Simulation summary

HISS gives a Se vacancy with added O near the interface of amorphous HfO2 on monolayer WSe2 (1.6 Å into the monolayer WSe2 from interface 1) (remark: one site in one model; not checked against measurements) a binding energy (positive if bound) relative to a free O atom (charge 0 before and after) of 7.01 eV, a binding energy (positive if bound) relative to a free O atom (charge -2 before and after) of 5.67 eV, a binding energy (positive if bound) relative to a free O atom (Fermi level at the VBM of monolayer WSe2) of 7.01 eV, a binding energy (positive if bound) relative to a free O atom (Fermi level at mid-gap of monolayer WSe2) of 7.01 eV and a binding energy (positive if bound) relative to a free O atom (Fermi level at the CBM of monolayer WSe2) of 6.15 eV.
HISS gives a Si dangling bond (backed by three Si, a model of the Pb1 centre) with added O near the interface of Si(001)/Si₄O₅N₂ interface (1.1 Å into the Si from interface 2) (remark: one site in one model; the site was built around H, so may be tight; a lower structure may be missing; the passivant also bonds to other atoms; not checked against measurements) a binding energy (positive if bound) relative to a free O atom (charge -1 before and after) of 5.94 eV, a binding energy (positive if bound) relative to a free O atom (Fermi level at mid-gap of Si) of 5.17 eV and a binding energy (positive if bound) relative to a free O atom (Fermi level at the CBM of Si) of 5.87 eV.
HISS gives a Si dangling bond (backed by two O and one Si) with added O near the interface of SiO2 on Si(110) (1.4 Å into the amorphous SiO2 from interface 1) (remark: one site in one model; the site was built around H, so may be tight; a lower structure may be missing; the passivant also bonds to other atoms; not checked against measurements) a binding energy (positive if bound) relative to a free O atom (charge -1 before and after) of 8.73 eV, a binding energy (positive if bound) relative to a free O atom (Fermi level at the VBM of Si) of 6.04 eV, a binding energy (positive if bound) relative to a free O atom (Fermi level at mid-gap of Si) of 7.45 eV and a binding energy (positive if bound) relative to a free O atom (Fermi level at the CBM of Si) of 8.22 eV.